Calculated properties

| crystal | space group | case | method | ionization energy [eV] |
|---|---|---|---|---|
| 1T-HfSe2 | P-3m1 | sheet, 4 layers | LDA | 5.72 |
| Al$_2$InSb$_3$ (010) surface | Cc | 13.3 Å film | r²SCAN+D3(BJ) | 4.94 |